{"compound": "WMoGe2Si2", "space_group": "Cm", "method": "SCAN", "density of states within about 0.2 eV of the Fermi energy [states/eV per atom]": 0.085}
{"compound": "MoCo3Si8", "space_group": "Cmmm", "method": "PBE", "remark": "doubtful: it includes the strain energy of another functional's geometry", "formation energy per atom [eV/atom]": -0.24}